Computed values

* tetragonal Al4BP5 in I-4m2, #119: MACE-MPA-0 (machine-learned potential) (remark: without LO-TO splitting) top optical phonon 472 cm-1